Simulation summary

crystal; case; theory; remark; result
protonolysis reaction RhCl(CO)2 + (CH3)3CNH2 → Rh((CH3)3CNH)(CO)2 + HCl in the gas phase; -; collision-limit rate theory on ωB97M-V//ωB97X-D3(BJ); "this method missed its lab check on rates; no saddle was found, and the real rate may be far lower; the pair may be trapped as a complex"; "upper-bound log₁₀[k_∞(100 °C)/(cm³ molec⁻¹ s⁻¹)] -21.6; upper-bound log₁₀[k_∞(200 °C)/(cm³ molec⁻¹ s⁻¹)] -19.4; upper-bound log₁₀[k_∞(300 °C)/(cm³ molec⁻¹ s⁻¹)] -17.9; upper-bound log₁₀[k_∞(400 °C)/(cm³ molec⁻¹ s⁻¹)] -16.9"
chlorinated monoclinic HfO2(-111), with 9.2 Cl per nm²; reaction Hf(CH3)2* + Cl* + CH4(g) → Hf(CH3)3* + HCl(g) at a top Hf atom (originally bonded to 4 O and 3 Cl), 1.31 nm² cell; RPBE//r²SCAN+rVV10; "not checked against measurements; includes the strain of a crowded layer; may include a rearrangement of the surface"; reaction energy for uptake of the ligand 2.35 eV
Si (silicon); Ru_Si defect, neutral; PBEsol; from a small supercell, whose images affect the defect strongly; on-site IFC of Ru (isotropic) 17.3 eV/Å²
a-In–Ga–Zn–O with cation ratio In:Ga:Zn = 3:2:1; "O atom (neighbours Ga at 1.83 Å (which has 4 O), In at 2.09 Å (4 O), In at 2.12 Å (5 O); 2.57 Å from the defect) at an O vacancy holding one H (charge 0; as H on metal; the missing O was bonded to 3 In; nearest metals In at 2.0 Å, In at 2.3 Å, In at 2.5 Å, In at 3.0 Å and In at 3.5 Å)"; HSE06 on r²SCAN geometries; "not checked against measurements; a learned potential made the glass; it may ionize in a larger cell; this form is never the stable one in HSE06"; "contact hyperfine parameter for O-17 -43.8 MHz; smallest-magnitude principal value of the ¹⁷O hyperfine tensor -36.9 MHz; intermediate-magnitude principal value of the ¹⁷O hyperfine tensor -37.2 MHz; principal ¹⁷O HFCC (largest in magnitude) -57.3 MHz"
substrate-free Hf0.5Zr0.5O2 film 7 cation layers thick, cut parallel to the (100) plane of the antipolar Pbca crystal; indexed on a 10.0 × 5.2 × 5.1 Å cell, Hf and Zr in alternate planes, bare; r²SCAN+rVV10; not checked against measurements; "average nearest-neighbour bond length in cation plane 1 starting from the higher-vacuum-level face 2.068 Å; average nearest-neighbour bond length in cation plane 2 starting from the higher-vacuum-level face 2.143 Å; average nearest-neighbour bond length in cation plane 3 starting from the higher-vacuum-level face 2.117 Å; average nearest-neighbour bond length in cation plane 4 starting from the higher-vacuum-level face 2.139 Å; average nearest-neighbour bond length in cation plane 5 starting from the higher-vacuum-level face 2.144 Å; average nearest-neighbour bond length in cation plane 6 starting from the higher-vacuum-level face 2.137 Å"
the gas-phase dissociative ionization e⁻ + CoHF → CoF⁺ + H + 2 e⁻; -; B2GP-PLYP-D3(BJ)//ωB97X-D3(BJ); not checked against measurements; thermochemical onset at 0 K 11.55 eV
the gas-phase ligand exchange Ru(C2H5)Cp(CO)2 + AlH3 → RuHCp(CO)2 + AlH2(C2H5); -; ωB97M-V//ωB97X-D3(BJ); -; "Eckart tunnelling factor κ at 100 °C for the highest TS 1.1; Eckart tunnelling factor κ at 200 °C for the highest TS 1.1; Eckart tunnelling factor κ at 300 °C for the highest TS 1.1; Eckart tunnelling factor κ at 400 °C for the highest TS 1"
bare Cu(111) slab; full inhibitor layer of phenol (bound by phenol → C6H5O* + ½ H2), 1.48 nm² cell, 4.7 molecules per nm²; r²SCAN+rVV10; the full layer is bonded otherwise than a lone molecule; "largest opening diameter after removal of the most weakly bound molecule 2.6 Å; fraction of the surface shadowed by the molecules' van der Waals spheres 0.94; maximum gap diameter, d_max 1.5 Å; mean thickness of the molecular layer, from the surface to each molecule's top atom 6.6 Å"